Calculated properties

1. trigonal HgCd2Se2Te (P3m1): MGGAC CBM effective mass 0.11 m_e
2. tetragonal HgPb4S5 (I4): LAK CBM effective mass 0.27 m_e
3. monoclinic C6H4ClNO (P2_1), at 1.5 GPa: DFT-LDA (remark: doubtful) CBM effective mass 5.03 m_e
4. monoclinic Re2HfS3Se2Te (Cm), -1.6% biaxial strain in the (001) plane: r2SCAN+rVV10 (remark: doubtful) CBM effective mass 1.29 m_e
5. cubic double perovskite WZnSr2O6: r2SCAN meta-GGA CBM effective mass 1.68 m_e
6. trigonal SnSeO (P3_1), +0.5% biaxial strain in the (0001) plane: r2SCAN meta-GGA CBM effective mass 0.29 m_e
7. trigonal BeCd5S3Se3 (P3m1): r2SCAN meta-GGA CBM effective mass 0.15 m_e
8. orthorhombic ZnNa2Br4 (Cmmm): GLLB-SC CBM effective mass 0.50 m_e